According to r2SCAN + SOC, hexagonal MnPdCu6 (P-6m2) has a magneto-crystalline anisotropy energy density K_MCA of -0.052 MJ/m³ and a magnetic anisotropy energy (MAE) of -0.032 meV per magnetic atom.

According to r2SCAN, Sr3IrAu (C2/m) has a magnitude of C_Q(Au) of 187 MHz and a highest nuclear quadrupole resonance frequency of gold of 103 MHz.

At the r2SCAN level, orthorhombic WNiRhPt3 (Cmcm) shows a principal component of the electric field gradient at the rhodium site of -2.40 ×10²¹ V/m².

At the r2SCAN with HSE06 band edges level, a vacancy on the niobium sublattice (VNb) in triclinic Bi7Nb3O18 (P1) (site 1a at 0.43 0.96 0.41, in the growth that favours it most) (remark: further charges may be stable) shows a formation energy E_f of the defect with charge -1 for a Fermi level at the top of the valence band of 6.26 eV, a formation energy E_f of the defect with charge -2 for a Fermi level at the top of the valence band of 7.69 eV, a formation energy E_f of the defect with charge -3 for a Fermi level at the top of the valence band of 9.00 eV, a formation energy E_f of the defect with charge -4 for a Fermi level at the top of the valence band of 10.23 eV and a formation energy E_f of the defect with charge -5 for a Fermi level at the top of the valence band of 11.01 eV.